At the DD-PBE0 on HSE06 geometries level, As<sub>O</sub> in baddeleyite-type hafnium oxide (charge +2, spin 1/2, on the O site with 3 Hf at a mean 2.08 Å, about C1 symmetry, nucleus: Hf with 6 O at 2.04 to 2.19 Å and 1 As at 2.56 Å, 2.56 Å from the atom with the most spin) (remark: this charge is never the stable one; the isotropic part lacks core polarization) shows an isotropic ¹⁷⁷Hf hyperfine coupling a of 17.7 MHz and an axial ¹⁷⁷Hf hyperfine coupling b (A∥ = a + 2b) of 5.11 MHz.